Within LAK + Boltzmann transport with a constant mean free path, C11b CuHf2 (r2SCAN structure) (remark: not checked against measurements) is found to have a transverse orbital magnetoresistance Δρ/ρ (averaged over three axes, with field times mean free path at 100 T nm) of 1.4 %, a transverse orbital magnetoresistance Δρ/ρ (averaged over three axes, with field times mean free path at 1000 T nm) of 44 %, a longitudinal orbital magnetoresistance Δρ/ρ (averaged over three axes, with field times mean free path at 100 T nm) of 0.87 % and a longitudinal orbital magnetoresistance Δρ/ρ (averaged over three axes, with field times mean free path at 1000 T nm) of 15 %.